Computed values

Compound  Symmetry  Case  Functional  Remark  Result
C<sub>3</sub>H<sub>7</sub>PO<sub>2</sub>  P-1  at a pressure of 2 GPa  HSE06+D3  -  lattice parameter a 5.464 Å; b-axis lattice constant 6.319 Å; c-axis lattice parameter 7.456 Å; calculated density 1.500 g/cm^3; avg. NN distance r<sub>NN</sub> 1.200 Å; shortest bond length from H to its first coordination sphere 1.087 Å
YCuF6  R-3  -  PBEsol  doubtful  hole effective mass m<sub>h</sub>* harmonically averaged over directions 2.728 m₀